Computed values

compound	symmetry	functional	calculated density [g/cm³]	lattice constant a [Å]	cell length c [Å]	avg. NN distance at the In site (12 neighbors) [Å]
NiInCo₂	Cmmm	PBEsol	9.564	5.186	2.727	2.617